DFT results

At the PET-OMat-S+D3(BJ) (machine-learned potential) level, Ga8Te5Se3 (space group Pm) (Pm order with 19% unlike pairs) shows a total energy with respect to the Pm configuration with 36% unlike-atom pairs of 0.235 meV per atom.